DFT results

Task: estimate the r2SCAN with spin–orbit coupling result for electrons in the conduction band of Ba3SrNb2O9 [P-3m1].
Answer: largest ratio of power factor to scattering time at 300 K 33 ×10¹⁰ W/(m K² s), largest ratio of power factor to scattering time at 600 K 61 ×10¹⁰ W/(m K² s) and largest ratio of power factor to scattering time at 900 K 79 ×10¹⁰ W/(m K² s)